First-principles data

LiNbO3-type LiTaO3, magnesium dopant on a lithium site | DD-RSH-CAM | nearest-neighbor Mg-O distance (charge state +1): 2.04 Å | off-center distance of the Mg dopant, charge state +1: 0.09 Å | nearest-neighbor Mg-O distance (charge state 0): 2.01 Å | off-center distance of the Mg dopant, charge state 0: 0.09 Å